Hf4H7 (P-43m) was studied in r²SCAN, where its ΔEf equals -0.52 eV/atom. Within r²SCAN+rVV10, CaMnVTe3 (P-6m2) is found to have a volume of 26.1 Å³/atom. YSc3Rh (Pbcm) was studied in GGA-PBE, where its volume equals 23.9 Å³/atom. tetragonal Pd₂RbSb₂ (I4/mmm, tetragonal) (non-spin-polarized) was studied in r²SCAN, where its volume equals 28.0 Å³/atom. Within GGA-PBE, orthorhombic GaPd₃ (Pnma, orthorhombic) is found to have a rigidity modulus of 36 GPa and a modulus of elasticity in tension of 101 GPa. orthorhombic AlAsTeZn (Pmn2₁, orthorhombic) was studied in DD-r²SCANH with spin-orbit coupling, where its theoretical energy band gap equals 2.26 eV. Within r²SCAN, Rb2MgZnF6 (P4/mmm) is found to have a magnetic moment of 0.00 μ_B/atom. Within r²SCAN+rVV10, monoclinic H₂O₉Si₄ (C2/c, monoclinic) is found to have a ΔEf of -2.62 eV/atom.